compound & symmetry & method & result \\
\hline
L12 Pd3Au & - & r2SCAN & V/N 15.6 A^3/atom \\
La2Pd5Ga5 & Pmmm & r2SCAN & plasma frequency 4.48 eV; rms Fermi velocity ⟨v_F²⟩^(1/2) 5.27 ×10⁵ m/s; ρ_0 × λ 14.1 ×10⁻¹⁶ Ω m²; min. plasma freq. 4.38 eV; plasma frequency along the direction where it is highest 4.54 eV; product of resistivity and electron mean free path along the most favourable axis 13.4 ×10⁻¹⁶ Ω m² \\